Calculated properties

crystal	space group	system	functional	result
Cr$_3$V$_3$Ge$_2$	R3m	-	r2SCAN	crystal density 7.03 g/cm^3; atomisation energy per atom 4.22 eV/atom; D(E$_F$) 0.327 per eV per atom
InPdLa$_3$S$_7$	P6$_3$	-	r2SCAN	E$_f$ -1.64 eV/atom
Cu2MoO5	I41/a	-	r2SCAN+U	crystal density 5.37 g/cm^3; formation energy with respect to competing phases 60 meV atom⁻¹
Al$_{16}$Os$_7$Sc$_6$(110)	Fm-3m	-	r2SCAN	γ$_{surf}$ 1.87 J m-2
MgB$_2$C	Amm2	-	r2SCAN	average volume per atom 9.5 Å³/atom
CuNi$_3$Co$_3$	P4/nmm	-	r2SCAN	E$_f$ 0.01 eV/atom
Ga$_4$BaO$_7$	Pmn2$_1$	non-spin-polarized	r2SCAN+U	average volume per atom 14.3 Å³/atom
VTiSi$_4$	P4/mmm	-	r2SCAN	crystal density 4.39 g/cm^3; formation energy with respect to competing phases 146 meV atom⁻¹; atomisation energy per atom 5.03 eV/atom; D(E$_F$) 0.45 per eV per atom